Simulation summary

Formula	Symmetry	Functional	Result
Ru6CoCu	Pm-3	GAM	density of states within about 0.2 eV of the Fermi energy 1.430 states/eV per atom; spin polarization around the Fermi energy 8.12 %; maximum atom-resolved spin moment 1.888 μB
Sc4AsSe3	Cmmm	r2SCAN+rVV10	density of states within about 0.2 eV of the Fermi energy 0.484 states/eV per atom